RbLaGeC4N8 [I-4] / DFT (r2SCAN) / formation energy per atom: -0.43 eV per atom